Computed values

triclinic Ga8S4SeTe3 (space group P1), neutral Te_{i} center, 32 atoms per supercell, pure elements as reference by LDA (remark: doubtful: it includes the strain energy of another functional's geometry) → formation energy 1.41 eV
monoclinic Au2Ni (0 0 1) (space group C2/m), film thickness 20.1 Å by HSE (remark: doubtful: it includes the strain energy of another functional's geometry) → surface energy per unit area 0.81 J/m²
orthorhombic Ge4HfTi4Zr3 (space group Amm2) by r²SCAN → DOS within ~0.4 eV of E_F 0.903 states/eV per atom, formation energy referenced to the I4/mmm phases of HfTiGe and ZrTiGe 0.882 meV/atom
tetragonal AsNi5Si (space group P4/mmm), Ge_{As} center, site fraction 1/4 by rVV10 (remark: doubtful: it includes the strain energy of another functional's geometry) → substitution energy -0.14 eV
monoclinic Re3S6Se4W2 (space group Cm) by r2SCAN+D3(BJ) → E_form -0.56 eV/atom
orthorhombic Cu10MgSr (space group Pmmm), neutral V_{Cu} center (site 5 of 5), 24 atoms per supercell, pure elements as reference by HSE (remark: doubtful: it includes the strain energy of another functional's geometry) → formation energy 0.90 eV
MgMnAu2 (space group P4/mmm), Zn substituting for Mn, 1 in 8 by PBEsol+DMFT → largest long-lived d-shell local moment in the paramagnetic state 3.773 μ_B, maximum equal-time d-shell moment 3.862 μ_B
SnGe4SiN8 (space group F-43m), neutral Si-on-Ge antisite, 28-atom cell, from the pure elements by SevenNet-0+D3(BJ) (machine-learned potential) → formation energy -2.03 eV
rhombohedral Co2Fe5Ni (space group R3m), Al_{Fe} center (site 2 of 5), site fraction 1/20 by GGA-PBEsol → DOS within ~0.4 eV of E_F 1.005 states/eV per atom, electron spin polarization in an energy window around E_F -45.63 %, M_tot per cell 63.84 μ_B, largest atomic spin magnetic moment 2.643 μ_B
monoclinic AgLaSeTe (space group P21/c), neutral Se_{Te} center, 32 atoms per supercell, pure elements as reference by HSE → formation energy -0.26 eV
triclinic F10HPPb2 (space group P-1), Sb_{Pb} center, site fraction 1/4 by HSE (remark: doubtful: it includes the strain energy of another functional's geometry) → substitution energy 2.79 eV
cubic AuCu (space group Pm-3m) by r²SCAN → DOS within ~0.4 eV of E_F 0.265 states/eV per atom